First-principles data

Task: estimate the mBEEF result for a (001) slab of CoNi$_2$Sn$_4$ (C2/m, monoclinic) (slab thickness = 15.0 Å) (remark: doubtful: it includes the strain energy of another functional's geometry).
Answer: surface energy per unit area 0.9 J/m^2

Task: estimate the r2SCAN result for a substitutional Ru impurity at the Os site (RuOs) in NdOs$_4$P$_{12}$ skutterudite (substitution level 1/8).
Answer: N(E) within ~0.4 eV of E$_F$ 0.396 states/eV per atom, near-E$_F$ spin polarization -0.90 %, net spin magnetisation per cell 6.484 μB and maximum atom-resolved spin moment 2.814 μB

Task: estimate the PBEsol result for a substitutional Ti impurity at the Sc site (TiSc) in MgScCrS$_4$ (Imma, orthorhombic) (substitution level 1/4).
Answer: energy of substitution 1.6 eV

Task: estimate the PBEsol+DMFT result for Mo$_2$Zn (P$\bar{3}$m1, trigonal).
Answer: maximum dynamically screened moment of a d shell in the paramagnetic state 0.068 μB, highest instantaneous on-site magnetic moment of the d electrons 1.744 μB and mass enhancement m*/m 1.101

Q: What does PBEsol give for ordered Mg$_{0.5}$Zn$_{0.5}$Te (Pmn2$_1$, orthorhombic)?
A: The mean atomic volume is 31 Å³ per atom.

Task: estimate the optB88-vdW result for a slab model of the (11$\bar{2}$0) surface of MgSc$_2$Au$_4$In (~12 Å slab cut parallel to the {110} planes of the cubic parent structure).
Answer: N(E) within ~0.2 eV of E$_F$ 0.550 states/eV per atom

Q: What does PBEsol give for a (10$\bar{1}$0) slab of Ti$_2$Mn$_3$Si (P6$_3$/mmc, hexagonal) (slab thickness = 4.1 Å)?
A: The ⟨d$_{NN}$⟩ is 2.347 Å, the film thickness (nucleus to nucleus) is 3.250 Å and the min. internuclear distance is 2.047 Å.

Q: What does PBEsol give for the (001) surface of Nb2WMo6 (C2/m) (9.8 Å film)?
A: The surface energy per unit area is 3.3 J/m^2.

Q: What does PBEsol+DMFT give for a substitutional Mo impurity at the Cr site (MoCr) in CrCo$_2$Ga (Fm$\bar{3}$m, cubic) (substitution level 1/8)?
A: The maximum dynamically screened moment of a d shell in the paramagnetic state is 2.611 μB and the highest instantaneous on-site magnetic moment of the d electrons is 3.079 μB.

Task: estimate the r2SCAN+rVV10 result for a substitutional Mn impurity at the Cu site (MnCu) in Ba$_2$ThCu$_2$S$_5$ (C2/m, monoclinic) (substitution level 1/6).
Answer: net spin magnetisation per cell 4 μB and maximum atom-resolved spin moment 3.939 μB

Q: What does HSE06 give for a (100) slab of ordered Cd$_{0.25}$Hg$_{0.5}$Zn$_{0.25}$S (I$\bar{4}$2m, tetragonal) (slab thickness = 11.5 Å)?
A: The surface energy per unit area is 0.7 J/m^2.

Q: What does SOGGA give for Pd4Au3In2 (C2/m)?
A: The mean atomic volume is 16 Å³ per atom.

Task: estimate the PBEsol+DMFT result for MgRuAs (P4/nmm).
Answer: maximum dynamically screened moment of a d shell in the paramagnetic state 0.084 μB and highest instantaneous on-site magnetic moment of the d electrons 1.409 μB

Task: estimate the PBEsol result for a (110) film of V2MoMn (about 8 Å thick, with Co for the outermost Mn) (remark: doubtful).
Answer: N(E) within ~0.2 eV of E$_F$ 0.988 states/eV per atom

Q: What does rVV10 give for a 2D form of ZrSnS$_4$ (Pmc2$_1$, orthorhombic) (N = 2 layers)?
A: The cleaving energy is 0.4 J/m^2.

Q: What does TM give for a substitutional Pd impurity at the Ru site (PdRu) in YRuIrSi$_2$ (I$\bar{4}$m2, tetragonal) (Pd doping level: 20%)?
A: The N(E) within ~0.4 eV of E$_F$ is 0.357 states/eV per atom.

Task: estimate the HSE06 result for Ni$_2$InTaO$_6$ (R3, rhombohedral).
Answer: length of lattice vector a 5.202 Å and c-axis length 14.15 Å

Task: estimate the SOGGA result for Co$_9$PdB$_4$P$_2$ (C2/m, monoclinic) (dopants far apart) (remark: doubtful: it includes the strain energy of another functional's geometry).
Answer: E$_{int}$ of the pair (< 0 for attraction) -0.263 eV

Q: What does r2SCAN give for a (10$\bar{1}$0) slab of Sc$_4$RuCu$_2$Ga (R$\bar{3}$m, rhombohedral) (slab thickness = 6.6 Å)?
A: The surface energy per unit area is 1.7 J/m^2.

Task: estimate the HSE06 result for a (100) slab of SrRh$_2$Sn$_2$ (P4/nmm, tetragonal) (slab thickness = 9.0 Å) (remark: doubtful: it includes the strain energy of another functional's geometry).
Answer: surface energy per unit area 1.0 J/m^2

Q: What does TPSS give for a (110) slab of Sr$_2$RuH$_6$ (Fm$\bar{3}$m, cubic) (slab thickness = 8.0 Å) (remark: doubtful: it includes the strain energy of another functional's geometry)?
A: The surface energy per unit area is 0.7 J/m^2.

Q: What does PBEsol give for Ra$_2$CaWO$_6$ (Fm$\bar{3}$m, cubic)?
A: The bulk elastic modulus is 121 GPa.

Task: estimate the HSE06 result for the (110) surface of BaSr (Fd-3m) (10.1 Å film).
Answer: calculated VBM–CBM gap 0.0 eV

Task: estimate the SevenNet-0 (machine-learned potential) result for a substitutional Ir dopant (IrFe) in hcp iron (substitution level 1/36).
Answer: energy of substitution -0.5 eV